Computed values

When YSrSb (I4/mmm, No. 139) is calculated with r2SCAN+rVV10, the volume-specific absorption cross-section σ<sub>abs</sub>/V of a small sphere in H₂O (400–700 nm) is 11 μm²/μm³ and the volume-specific absorption cross-section σ<sub>abs</sub>/V of a small sphere in H₂O (700–1350 nm) is 9.4 μm²/μm³. We ran HSE06 on CoRbFr<sub>2</sub>F<sub>6</sub> (Immm, No. 71) and found that its calculated minimum direct energy gap is 4.09 eV and its bandgap calculated with spin–orbit coupling (SOC) is 4.02 eV. When InNaSeS (I2<sub>1</sub>2<sub>1</sub>2<sub>1</sub>, No. 24) is calculated with r2SCAN+rVV10, the electron density-of-states effective mass is 0.26 m₀, the effective density of states at the conduction band edge at room temperature is 3.3e+18 cm^-3, the energy separation between the two lowest conduction bands is 1.55 eV, the hole effective mass is 0.81 m₀, the hole DOS effective mass is 0.84 m₀ and the VB effective density of states at room temperature is 1.9e+19 cm^-3. We ran r2SCAN on PuAcYO<sub>6</sub> (P-31c, No. 163) and found that its magnetic moment at the Pu site is 2.05 μ_B and its magnetic moment at the O site is -0.07 μ_B. We ran r2SCAN on AlNi<sub>2</sub>La (Pmma, No. 51) and found that its unscreened Drude plasma frequency ħω_p is 3.72 eV, its minimum unscreened ħω_p over polarizations is 3.42 eV, its ħω of the lowest plasmon is 12.43 eV, its localised surface plasmon Q factor (−ε<sub>1</sub>/ε<sub>2</sub>) for 633 nm light is 0.18, its absorptance averaged over the solar spectrum in the opaque limit is 39 % and its light transmittance τ<sub>v</sub> of a 10 nm layer is 28 %. When Cs<sub>2</sub>SiTe<sub>2</sub>S (C2/m, No. 12) is calculated with r2SCAN+rVV10, the calculated direct band gap with SOC is 2.21 eV. We ran r2SCAN on Hf2WCr3 (R-3m) and found that its formation energy per atom is 0.04 eV/atom. When Mn<sub>5</sub>GeB<sub>2</sub> (I4/mcm, No. 140) is calculated with r2SCAN, the unsigned quadrupole coupling constant (QCC) of B is 0.353 MHz and the highest ν<sub>NQR</sub>(B) is 0.179 MHz.